Calculated properties

Compound; Symmetry; Method; Elastic shear modulus [GPa]; Modulus of elasticity in tension [GPa]
Ba15Cu8ScO24; P1; r2SCAN+U; 37; 96